DFT results

[DFT-r2SCAN] interstitial F in a stack of amorphous HfO2 between TiN(001) electrodes with 5.2 more O per nm², 2.3 Å inside the electrode from interface 1, 8.6×10¹³ per cm² (remark: one site in one model; the defect moves or rebonds away from this site; only metastable here): shortest interatomic distance from the F atom to a bonded neighbor, Ti = 2.17 angstrom, Q_Bader(F) = -0.88 e